Calculated properties

According to WC, K2NiF4-type dicalcium silicate in I4/mmm, #139 (+4.5% [001]/[100] shear strain) has a frequency of the lowest Γ-point optical mode (negative values denote imaginary frequencies) of 201.9 cm⁻¹.

According to r²SCAN, Ba$_{2}$CdMgSe$_{6}$Zn$_{2}$ in C2/m, #12 has a frequency of the lowest Γ-point optical mode (negative values denote imaginary frequencies) of 40.33 cm⁻¹, a mean high-frequency relative permittivity of 6.020 and a polarization-averaged long-wavelength refractive index of 2.454.

At the GGA-PBEsol level, Rb2LiRhBr6 in P-3m1, no. 164 shows a frequency of the lowest Γ-point optical mode (negative values denote imaginary frequencies) of 25.39 cm⁻¹, a mean high-frequency relative permittivity of 3.786 and a polarization-averaged long-wavelength refractive index of 1.946.

According to SevenNet-0 (machine-learned potential), SrSnO2 in Pmmn has a frequency of the lowest Γ-point optical mode (negative values denote imaginary frequencies) of 31.56 cm⁻¹.

At the PET-OMat-S (machine-learned potential) level, Cu$_{3}$Ti$_{4}$W in P4/mmm, #123 shows a frequency of the lowest Γ-point optical mode (negative values denote imaginary frequencies) of 72.41 cm⁻¹.

At the PET-MAD-S 1.6+D3(BJ) (machine-learned potential) level, ordered HfS$_{1.5}$Se$_{0.5}$ in Pm, #6 (-2.25% biaxial strain in (100), no Poisson relaxation) shows a frequency of the lowest Γ-point optical mode (negative values denote imaginary frequencies) of 62.15 cm⁻¹.

According to HSE, AgGa$_{2}$LaZn in I-4m2, #119 has a frequency of the lowest Γ-point optical mode (negative values denote imaginary frequencies) of 61.14 cm⁻¹.

At the PET-OMat-S (machine-learned potential) level, AuLaSn in P6$_{3}$mc, #186 (+2% biaxial strain in (0001), no Poisson relaxation) shows a frequency of the lowest Γ-point optical mode (negative values denote imaginary frequencies) of 48.47 cm⁻¹.